Simulation summary

| Crystal | Symmetry | Theory | Result |
|---|---|---|---|
| Li4(OH)3Cl | P21/m | r2SCAN | elastic constant (C11) 55.0 GPa; elastic constant (C12) 16.3 GPa; elastic constant (C13) 18.3 GPa; elastic constant (C22) 39.9 GPa; elastic constant (C23) 14.3 GPa; elastic constant (C33) 40.6 GPa |
| ordered Ba₀.₇₅Ca₀.₂₅Te | Cmmm | r²SCAN+rVV10 | elastic constant (C11) 59.7 GPa; elastic constant (C12) 10.2 GPa; elastic constant (C13) 33.0 GPa; elastic constant (C22) 82.0 GPa; elastic constant (C23) 10.6 GPa; elastic constant (C33) 58.7 GPa |
| SrGe₂O₅ | P1̄ | r2SCAN | elastic constant (C24) 14.3 GPa; elastic constant (C25) 26.8 GPa; elastic constant (C26) -16.6 GPa; elastic constant (C34) -29.1 GPa; elastic constant (C35) 7.0 GPa; elastic constant (C36) -10.9 GPa |
| V2Co3Ga3 | Immm | r2SCAN | elastic constant (C11) 235 GPa; elastic constant (C12) 113 GPa; elastic constant (C13) 119 GPa; elastic constant (C22) 305 GPa; elastic constant (C23) 68.9 GPa; elastic constant (C33) 324 GPa |
| KAuI4 | P21/c | r²SCAN+rVV10 | elastic constant (C44) 7.7 GPa; elastic constant (C55) 3.2 GPa; elastic constant (C66) 6.3 GPa; elastic constant (C15) -0.5 GPa; elastic constant (C25) -2.6 GPa; elastic constant (C35) -0.3 GPa |
| ordered YTe₀.₈Se₀.₂ | I4/mmm | r²SCAN+rVV10 | elastic constant (C11) 110 GPa; elastic constant (C12) 66.9 GPa; elastic constant (C13) 39.5 GPa; elastic constant (C33) 94.3 GPa; elastic constant (C44) 16.7 GPa; elastic constant (C66) 80.5 GPa |
| TaAuZn | P4/nmm | r2SCAN | elastic constant (C11) 242 GPa; elastic constant (C12) 122 GPa; elastic constant (C13) 123 GPa; elastic constant (C33) 208 GPa; elastic constant (C44) 56.9 GPa; elastic constant (C66) 22.3 GPa |
| Tm2FeC4 | Ibam | r2SCAN | elastic constant (C11) 352 GPa; elastic constant (C12) 150 GPa; elastic constant (C13) 52.6 GPa; elastic constant (C22) 216 GPa; elastic constant (C23) 72.1 GPa; elastic constant (C33) 381 GPa |
| Ir₂GeAs | Pmc2₁ | r2SCAN | elastic constant (C44) 83.0 GPa; elastic constant (C55) 56.2 GPa; elastic constant (C66) 84.0 GPa |
| Rh₂PtSn₂ | Cmc2₁ | r2SCAN | elastic constant (C11) 260 GPa; elastic constant (C12) 159 GPa; elastic constant (C13) 140 GPa; elastic constant (C22) 219 GPa; elastic constant (C23) 123 GPa; elastic constant (C33) 175 GPa |
| TiTa₃W₄ | Immm | r2SCAN | elastic constant (C44) 67.8 GPa; elastic constant (C55) 74.2 GPa; elastic constant (C66) 86.1 GPa |
| AgCuHgGeS₄ | I4̄ | r2SCAN | elastic constant (C16) -1.0 GPa |
| C₈H₁₀N₂OS | P1̄ | r²SCAN+rVV10 | elastic constant (C44) 5.6 GPa; elastic constant (C55) 13.2 GPa; elastic constant (C66) 8.4 GPa; elastic constant (C14) -1.4 GPa; elastic constant (C15) 8.6 GPa; elastic constant (C16) -0.4 GPa |
| CaC (calcium monocarbide) | C2/m | r²SCAN+rVV10 | elastic constant (C44) 5.6 GPa; elastic constant (C55) 14.2 GPa; elastic constant (C66) 9.5 GPa; elastic constant (C15) -2.1 GPa; elastic constant (C25) -1.5 GPa; elastic constant (C35) 0.6 GPa |
| Cu3TaTeSe2S | Cm | r2SCAN | elastic constant (C11) 68.0 GPa; elastic constant (C12) 28.1 GPa; elastic constant (C13) 18.5 GPa; elastic constant (C22) 70.2 GPa; elastic constant (C23) 19.9 GPa; elastic constant (C33) 82.0 GPa |
| Y₃Cu₄Sn₂Si₂ | Immm | r2SCAN | elastic constant (C11) 197 GPa; elastic constant (C12) 61.5 GPa; elastic constant (C13) 58.6 GPa; elastic constant (C22) 177 GPa; elastic constant (C23) 52.4 GPa; elastic constant (C33) 192 GPa |
| BiGe₄Te₅ | Immm | r²SCAN+rVV10 | elastic constant (C11) 89.4 GPa; elastic constant (C12) 3.5 GPa; elastic constant (C13) 53.6 GPa; elastic constant (C22) 143 GPa; elastic constant (C23) 20.6 GPa; elastic constant (C33) 75.8 GPa |
| MnSbSe₄ | C2/m | r²SCAN+rVV10 | elastic constant (C46) -4.0 GPa |
| BaCa₂F₇ | C2/m | r2SCAN | elastic constant (C46) -1.6 GPa |
| YCuTeS | P2₁/c | r2SCAN | elastic constant (C46) -0.6 GPa |
| Zr₂IrCu | P2₁/m | r2SCAN | elastic constant (C44) 77.3 GPa; elastic constant (C55) 30.9 GPa; elastic constant (C66) 78.1 GPa; elastic constant (C15) 30.2 GPa; elastic constant (C25) -6.9 GPa; elastic constant (C35) 1.4 GPa |
| Sr₂Co(SeO₃)₂Cl₂ | P2₁/c | r²SCAN+U | elastic constant (C44) 34.1 GPa; elastic constant (C55) 27.3 GPa; elastic constant (C66) 37.1 GPa; elastic constant (C15) -9.8 GPa; elastic constant (C25) 6.7 GPa; elastic constant (C35) 0.3 GPa |
| LaPt4Si12 | Im-3 | r2SCAN | elastic constant (C11) 192 GPa; elastic constant (C12) 117 GPa; elastic constant (C44) 9.9 GPa |
| BaAg₂GeTe₃Se | P1 | r²SCAN+rVV10 | elastic constant (C45) 2.2 GPa; elastic constant (C46) 3.6 GPa; elastic constant (C56) -3.4 GPa |
| Ti₆ZnAl₂ | C2/m | r2SCAN | elastic constant (C11) 256 GPa; elastic constant (C12) 77.6 GPa; elastic constant (C13) 19.9 GPa; elastic constant (C22) 171 GPa; elastic constant (C23) 105 GPa; elastic constant (C33) 237 GPa |
| MgMn₂Se₃ | Immm | r2SCAN | elastic constant (C11) 128 GPa; elastic constant (C12) 40.0 GPa; elastic constant (C13) 43.6 GPa; elastic constant (C22) 129 GPa; elastic constant (C23) 41.3 GPa; elastic constant (C33) 126 GPa |
| YMg₂Au₄Zn | R3̄m | r2SCAN | elastic constant (C11) 154 GPa; elastic constant (C12) 62.6 GPa; elastic constant (C13) 76.0 GPa; elastic constant (C33) 104 GPa; elastic constant (C44) 18.6 GPa; elastic constant (C14) -13.0 GPa |
| C18H20CoN4O6 | P-1 | r²SCAN+rVV10 | elastic constant (C11) 30.6 GPa; elastic constant (C12) 17.8 GPa; elastic constant (C13) 18.3 GPa; elastic constant (C22) 51.1 GPa; elastic constant (C23) 16.4 GPa; elastic constant (C33) 46.1 GPa |
| CaY₂Pt₃ | P4/mmm | r2SCAN | elastic constant (C11) 153 GPa; elastic constant (C12) 70.3 GPa; elastic constant (C13) 66.8 GPa; elastic constant (C33) 143 GPa; elastic constant (C44) 36.4 GPa; elastic constant (C66) 40.3 GPa |
| FeRh₄Zn₃ | Pmmm | r2SCAN | elastic constant (C44) 55.3 GPa; elastic constant (C55) 115 GPa; elastic constant (C66) 113 GPa |
| Mg₆RhSn₂ | P6̄2m | r2SCAN | elastic constant (C11) 103 GPa; elastic constant (C12) 33.4 GPa; elastic constant (C13) 36.5 GPa; elastic constant (C33) 75.5 GPa; elastic constant (C44) 17.3 GPa |
| melilite-type Dy₂Be₂GeO₇ | - | r2SCAN | elastic constant (C11) 298 GPa; elastic constant (C12) 130 GPa; elastic constant (C13) 94.1 GPa; elastic constant (C33) 294 GPa; elastic constant (C44) 78.9 GPa; elastic constant (C66) 105 GPa |